First-principles data

SevenNet-0 (machine-learned potential) gives tetragonal BaIn₂SiGe (I4mm, #107) a bulk modulus of 39 GPa.

PET-OMat-S (machine-learned potential) gives cubic RhCu (Pm3̄m, #221) a bulk modulus of 173 GPa.

PET-OMat-S (machine-learned potential) predicts that monoclinic Cu₂CdZnO₄ (Cm, #8) has a bulk modulus of 108 GPa.

PBE+D3(BJ) predicts that cubic Se (Pm3̄m, #221) has a bulk modulus of 80 GPa. In the lab, Se (P3121) shows a bulk modulus of 8.3 GPa (298 K).

PBE+D3(BJ) predicts that rhombohedral InAlAsBi (R3m, #160) has a bulk modulus of 48 GPa.

DFT (LDA) gives rhombohedral Pb₂STe (R3̄m, #166) a bulk modulus of 56 GPa.

DFT-PBEsol predicts that half-Heusler LuNiBi has a bulk modulus of 95 GPa.

SevenNet-l3i5 (machine-learned potential) predicts that tetragonal In₂O₂Te (I4/mmm, #139) has a bulk modulus of 73 GPa.